Computed values

HSE gives an O vacancy near the interface of orthorhombic Hf0.5Zr0.5O2(100) on amorphous Al2O3 (2.1 Å into the orthorhombic Hf0.5Zr0.5O2 from interface 2, at a site bonded to 1 Hf + 2 Zr) (remark: one site in one model; this method missed its lab check; includes rebonding) a vertical charge transition level (+2 → +1, at the charge-+2 geometry) above the valence band edge of orthorhombic Hf0.5Zr0.5O2 of 4.88 eV, a reorganisation energy released in charge state +1 after vertical charge transition from +2 of 1.32 eV, a vertical charge transition level (+1 → +2, at the charge-+1 geometry) above the valence band edge of orthorhombic Hf0.5Zr0.5O2 of 2.10 eV, a reorganisation energy released in charge state +2 after vertical charge transition from +1 of 1.47 eV and a 1D configuration coordinate offset ΔQ, charge states +2/+1 of 6.1 amu^½ Å.